Computed values

gaseous Hf(OMe)4(PMe3)⁺ (doublet, cation of: tetramethoxo(trimethylphosphine)hafnium) was studied in ωB97X-D3(BJ), where its Hirshfeld partial charge on hafnium equals 0.84 e, its net charge of each methoxo ligand from Hirshfeld analysis equals -0.15 e, its Hirshfeld charge on the trimethylphosphine ligand equals 0.78 e, its Hirshfeld spin on Hf equals 0.04, its min. Hirshfeld spin population of one OCH3 group equals 0.00 and its highest Hirshfeld spin population among the individual methoxo ligands equals 0.09.

Within ωB97X-D3(BJ), gaseous Hf(CF3)(NMe2)3⁺ (doublet, rearranged, cation of: tris(dimethylamido)(trifluoromethyl)hafnium) is found to have a Hirshfeld partial charge on hafnium of 0.74 e and a Hirshfeld spin on Hf of -0.01.